First-principles data

With r2SCAN, we obtain for tetragonal Ga3Pt4Sr2P (space group P-4m2) a N(E_F) of 0.41 per eV per atom.
With r2SCAN, we obtain for orthorhombic AlFe14Ti (space group Cmmm) a N(E_F) of 0.53 per eV per atom.
With r2SCAN, we obtain for orthorhombic AlPt9La2 (space group Cmmm) a N(E_F) of 0.48 per eV per atom.
Calculations on orthorhombic CoCrTi (space group Imma) with r2SCAN yield a N(E_F) of 0.80 per eV per atom.
With r²SCAN+rVV10, we obtain for orthorhombic Cu2K2Te5 (space group Cmcm) a N(E_F) of 0.073 per eV per atom.
Calculations on hexagonal Bi2CuY6 (space group P-62m) with r²SCAN+rVV10 yield a N(E_F) of 0.61 per eV per atom.
Calculations on monoclinic Ga3Pd7 (space group C2/m) with r2SCAN yield a N(E_F) of 0.28 per eV per atom.
With r2SCAN, we obtain for CaIrPdGa2 (space group P4/nmm) a N(E_F) of 0.36 per eV per atom.
Calculations on CaNi2Sb2 (space group I4/mmm) with r2SCAN yield a N(E_F) of 0.45 per eV per atom.
With r2SCAN, we obtain for Ca2Pd4ZnSn3 (space group P-4m2) a N(E_F) of 0.45 per eV per atom.
With r2SCAN, we obtain for trigonal AlInNi4La2 (space group P-3m1) a N(E_F) of 0.68 per eV per atom.
With r2SCAN, we obtain for rhombohedral Al6Ga12Cu (space group R-3) a N(E_F) of 0.39 per eV per atom.